Simulation summary

We ran DFT-r2SCAN on monoclinic Nb2PdSn (space group P2_1/m, No. 11) and found that its electrons per atom (filled shells, Nb 4d) is 4.2, its band centre from the Fermi level (filled shells, Nb 4d) is -2.01 eV, its electrons per atom (filled shells, Pd 4d) is 9.3, its band centre from the Fermi level (filled shells, Pd 4d) is -3.64 eV, its electrons per atom (filled shells, Sn 5s) is 1.4 and its band centre from the Fermi level (filled shells, Sn 5s) is -7.82 eV.